First-principles data

Compound & Space group & Case & Theory & Calculated E$_{gap}$ [eV] \\
\hline
C$_{10}$H$_{10}$Ru & Pnma, no. 62 & shear strain of +3% between the [100] and [001] directions & optB88-vdW & 3.5 \\